DFT results

1. Mg2CdHgTe2Se2 in P1, #1: r²SCAN average volume per atom 30.9 Å3/atom
2. ScTiIrNi intermetallic in F-43m, #216, (1 1 0) surface plane, d_slab = 6.6 Å: LDA (remark: doubtful: it includes the strain energy of another functional's geometry) surface formation energy 2.03 J/m2
3. beta-Pt2Si: HISS N(E) within ~0.4 eV of EF 0.148 states/eV per atom
4. HfCoNiIn intermetallic in F-43m, #216: PBEsol+DMFT largest local d moment surviving at long times in the paramagnet 0.628 Bohr magnetons, largest instantaneous d-shell magnetic moment 1.494 Bohr magnetons
5. PdTe2 (palladium telluride) in P-3m1, #164, Al-for-Pd substitution (Al_Pd), site fraction 1/9: r²SCAN lattice parameter a 4.062 Å, cell parameter along the c axis 5.308 Å, average distance from the dopant site to its 6 nearest neighbors 2.742 Å, atomic volume change ΔΩ/Ω0 1.254 %
6. SrZn2AlSi (strontium zinc aluminum silicide) in I4mm, #107, neutral missing Al atom (v_Al), 25-atom supercell, referenced to the pure elements: GGA-PBEsol (remark: doubtful) defect formation energy 1.33 eV
7. In4Sb4SeS3 in Cm, #8: OFR2 reciprocal of the direction-averaged inverse hole effective mass 1.028 m₀
8. KLaIn2Cl6 (potassium lanthanum indium chloride) in R3, #146, neutral missing Cl atom (v_Cl) (site 1 of 2), 30-atom supercell, referenced to the pure elements: GGA-PBEsol defect formation energy 3.93 eV
9. Y7Ni2TeSe in Imm2, #44: SOGGA (remark: doubtful: it includes the strain energy of another functional's geometry) formation energy from the elements -0.74 eV/atom
10. Sc12TiIn3 intermetallic in P4/mmm, #123, neutral Ti on the Sc site (Ti_Sc) (site 3 of 5), 32-atom supercell, referenced to the pure elements: MACE-MPA-0 (machine-learned potential) defect formation energy 0.45 eV
11. InAl2P2Sb in Imm2, #44, (1 0 0) surface plane, d_slab = 12.3 Å: LDA (remark: doubtful: it includes the strain energy of another functional's geometry) surface formation energy 0.71 J/m2
12. RuCuO4 in P21/c: GGA-PBEsol average volume per atom 10.0 Å3/atom
13. FeCuAl in P4/nmm, (100) surface, 5.8 Å film: r²SCAN N(E) within ~0.2 eV of EF 0.391 states/eV per atom, spin polarization near the Fermi level -20.38 %, highest spin moment of any atom 3.019 Bohr magnetons
14. Cr3Co intermetallic in Pm-3n, #223, neutral missing Co atom (v_Co), 32-atom cell, Cr-rich growth conditions: SOGGA11 (remark: doubtful: it includes the strain energy of another functional's geometry) defect formation energy 2.08 eV
15. Sr3CaSn2O8 (strontium calcium tin oxide) in Amm2, #38: SevenNet-l3i5 (machine-learned potential) average volume per atom 15.1 Å3/atom
16. Nb3V2W3 intermetallic in Cmmm, #65: GGA-PBEsol B0 232 GPa
17. In2Al2PAs3 in P3m1, #156, neutral P on the In site (P_In) (site 2 of 2), 32-atom supercell, referenced to the pure elements: HSE06 defect formation energy 2.32 eV
18. Co2In3 intermetallic in P-3m1, #164: PET-OMat-S (machine-learned potential) average volume per atom 17.9 Å3/atom
19. CaCr2B6 (calcium chromium boride) in Immm, #71, neutral Ca on the Cr site (Ca_Cr), 27-atom simulation cell: LDA N(E) within ~0.4 eV of EF 0.368 states/eV per atom
20. tetragonal CsSrCl3, Se-for-Cl substitution (Se_Cl) (2-fold site), site fraction 1/18: M05-2X (remark: doubtful: differences from other cells or methods may come from unequal k-meshes, smearings or other settings) highest spin moment of any atom 0.514 Bohr magnetons
21. Na2Li2PbSb2 (sodium lithium lead antimonide), (10-11) film, around 8 Å in thickness, indices relative to the ordered structure's axes, outermost Li exchanged for In: TM computed direct band gap 0.814 eV
22. Ca2Au4InAl3 intermetallic in P-4m2, #115: optB88-vdW N(E) within ~0.4 eV of EF 0.413 states/eV per atom
23. Nb3S (niobium sulfide) in C2, #5, Ta-for-Nb substitution (Ta_Nb) (4-fold site), site fraction 1/24: r²SCAN N(E) within ~0.4 eV of EF 0.578 states/eV per atom
24. YBr3 in R-3, sheet, 3 layers: rVV10 electron affinity 3.71 eV
25. BaLa2ZnO5 (barium lanthanum zinc oxide) in I4/mcm, #140, Sr-for-Ba substitution (Sr_Ba), site fraction 1/4: r²SCAN substitution energy 0.26 eV
26. Hg4Zn2Se3Te3 in P3m1, #156, Cd-for-Zn substitution (Cd_Zn) (next to 4 Se), site fraction 1/6: optB88-vdW (remark: doubtful: it includes the strain energy of another functional's geometry) substitution energy -0.26 eV
27. CoNi3Cu2Al6 intermetallic in P4mm, #99: GGA-PBEsol N(E) within ~0.4 eV of EF 0.351 states/eV per atom, spin polarization near the Fermi level 3.51 %, highest spin moment of any atom 0.376 Bohr magnetons
28. Hf4N (hafnium nitride) in Cmmm, #65: r²SCAN N(E) within ~0.4 eV of EF 0.509 states/eV per atom
29. post-perovskite MgGeO3, Ga-for-Mg substitution (Ga_Mg), site fraction 1/6: GGA-PBEsol (remark: doubtful) net μ_spin per cell 0.406 Bohr magnetons, highest spin moment of any atom 0.163 Bohr magnetons
30. Fe5Al2 intermetallic in R-3m, #166, neutral missing Fe atom (v_Fe) (site 2 of 3), 28-atom simulation cell: PBEsol+DMFT largest local d moment surviving at long times in the paramagnet 2.336 Bohr magnetons, largest instantaneous d-shell magnetic moment 2.627 Bohr magnetons
31. Zr4BN2 in P21/m, #11, As-for-N substitution (As_N), site fraction 1/8: r2SCAN+D3(BJ)-ATM substitution energy 3.42 eV
32. L12 Fe3Ge, Mg-for-Fe substitution (Mg_Fe), site fraction 1/24: GGA-PBEsol substitution energy 0.87 eV